Formula  Space group  System  Method  Result
SrZnS2  R-3m, no. 166  -  MACE-MPA-0 (machine-learned potential)  lowest ω_opt(Γ) (< 0 if imaginary) -44.43 cm^-1
PdIn4  Ccce, no. 68  -  MACE-MPA-0 (machine-learned potential)  formation enthalpy -0.21 eV per atom
Ge4SSe2Te  Cm, no. 8  -  PET-OMat-S (machine-learned potential)  mean atomic volume 24.5 Å^3/atom
PbSnO2  Pma2, no. 28  under biaxial strain of +1% in the (001) plane  rev-vdW-DF2  distance from Sn to its farthest first-shell neighbor 2.432 Å; out-of-plane strain normal to (001) -0.398 %